First-principles data

crystal	case	method	remark	result
As$_2$Se$_3$ with an amorphous structure	one NH3 molecule, at one cell's bottleneck, centred 2.41 Å from the nearest atom of the undisturbed glass, closest contact H to Se 2.35 Å	r2SCAN+rVV10	not checked against measurements; a learned potential made the glass; a lower path may be missing	activation energy for permeation, from the gas phase to the top of the easiest path through the glass 0.35 eV; energy barrier for diffusion along the easiest path through the glass (highest point minus lowest-energy site) 0.89 eV; permeation-barrier zero-point correction ΔE$_{ZPE}$ 0.08 eV
Al$_3$O$_3$N with an amorphous structure	one N2 molecule, at one cell's bottleneck, in a ring of 5 Al, 1 N and 4 O atoms, centred 1.27 Å from the nearest atom of the undisturbed glass, closest contact N to Al 2.04 Å	r2SCAN on r2SCAN+rVV10 geometries	not checked against measurements; a learned potential made the glass; bonds of the glass change; for the intact gas, which may also react with the glass; the gas is partly an ion, which semilocal DFT favours; one of the path's saddles is unconfirmed, so the barrier may be too low; a lower path may be missing	activation energy for permeation, from the gas phase to the top of the easiest path through the glass 5.63 eV; energy barrier for diffusion along the easiest path through the glass (highest point minus lowest-energy site) 3.03 eV
GeO$_2$ with an amorphous structure	one triplet O2 molecule, at one cell's bottleneck, in a ring of 7 Ge and 7 O atoms, centred 2.24 Å from the nearest atom of the undisturbed glass, closest contact O to O 2.53 Å	r2SCAN on r2SCAN+rVV10 geometries	not checked against measurements; a learned potential made the glass; the search can miss sites where the gas takes an electron or reacts	activation energy for permeation, from the gas phase to the top of the easiest path through the glass 0.66 eV; energy barrier for diffusion along the easiest path through the glass (highest point minus lowest-energy site) 0.75 eV
amorphous Sc2O3	one N2 molecule, at one cell's bottleneck, in a ring of 4 Sc and 4 O atoms, centred 1.25 Å from the nearest atom of the undisturbed glass, closest contact N to O 2.25 Å	rev-vdW-DF2 on r2SCAN+rVV10 geometries	not checked against measurements; a learned potential made the glass; bonds of the glass change; for the intact gas, which may also react with the glass; one of the path's saddles is unconfirmed, so the barrier may be too low; a lower path may be missing	activation energy for permeation, from the gas phase to the top of the easiest path through the glass 3.89 eV; energy barrier for diffusion along the easiest path through the glass (highest point minus lowest-energy site) 2.80 eV
Y$_2$Si$_2$O$_7$ with an amorphous structure	one triplet O2 molecule, at one cell's bottleneck, centred 1.76 Å from the nearest atom of the undisturbed glass, closest contact O to O 2.29 Å	r2SCAN on r2SCAN+rVV10 geometries	not checked against measurements; a learned potential made the glass; the search can miss sites where the gas takes an electron or reacts; what the saddle joins is unconfirmed; the top is approximate, as no saddle converged	activation energy for permeation, from the gas phase to the top of the easiest path through the glass 2.24 eV; energy barrier for diffusion along the easiest path through the glass (highest point minus lowest-energy site) 1.97 eV
SnO$_2$ with an amorphous structure	one N2 molecule, at one cell's bottleneck, in a ring of 6 Sn and 6 O atoms, centred 1.32 Å from the nearest atom of the undisturbed glass, closest contact N to O 2.26 Å	r2SCAN on r2SCAN+rVV10 geometries	not checked against measurements; a learned potential made the glass; bonds of the glass change; for the intact gas, which may also react with the glass; a lower path may be missing	activation energy for permeation, from the gas phase to the top of the easiest path through the glass 5.70 eV; energy barrier for diffusion along the easiest path through the glass (highest point minus lowest-energy site) 3.13 eV